crystal  symmetry  functional  calculated minimum direct band gap [eV]  D_calc [g/cm3]  energy above the lowest-energy combination of other phases [meV/atom]
LiPO2F2  Cc  PBE0  8.74  2.22  -13